Compound  Symmetry  Method  Result
Ru₂ScSb  Fm3̄m, No. 225  r²SCAN  single-crystal elastic constant C11 362 GPa; single-crystal elastic constant C12 117 GPa; single-crystal elastic constant C44 110 GPa
ZrCuAgS₃  Cmcm, No. 63  r2SCAN shifted to the HSE06 gap  refractive index na at 589 nm 3.65; refractive index nb at 589 nm 3.27; refractive index n in the crystallographic c direction at λ = 589 nm 3.80
Ta₂Co₂O₇  C2/m, No. 12  r2SCAN+U  electron effective mass for density of states calculations 3.8 mₑ; 300 K effective density of conduction-band states NC 1.8e+20 per cm³; energy separation to the next conduction band of the same spin 0.03 eV; hole effective mass mh* 6.4 mₑ; effective hole mass for density of states calculations 7.1 mₑ; effective DOS Nv (T = 300 K) 4.8e+20 per cm³
AlZn₂Pd₅  Pbam, No. 55  r²SCAN  ρ × λ (worst axis) 17.9 ×10⁻¹⁶ Ω m²